Rb2PdSSe [Imm2] was studied in r²SCANh, where its computed band gap equals 1.91 eV.

Within LDA, Ge6SiC [P3m1, #156] is found to have a computed band gap of 0.00 eV.

Within HSE06, Pb6STe5 [C2/m, #12] ((010) in-plane biaxial strain of -2%) is found to have a computed band gap of 0.90 eV.

Within HSE06, Ge4Sn2SeTe5 [P3m1, #156] is found to have a computed band gap of 0.49 eV.